r2SCAN on HSE06 geometries gives N on Si's site next to a vacancy of Si in diamond cubic Si [Fd-3m] (charge 0, spin 1/2, about Cs symmetry, nucleus: Si with 3 Si at 2.33 to 2.34 Å, with the most spin) (remark: the isotropic part lacks core polarization) an isotropic ²⁹Si hyperfine coupling a of -320 MHz and an axial ²⁹Si hyperfine coupling b (A∥ = a + 2b) of -55.8 MHz.